When Ti4TaSi5 (titanium tantalum silicide) (P4/mmm) is calculated with DFT-PBEsol, the density of states within about 0.2 eV of the Fermi level is 0.590 states/eV per atom.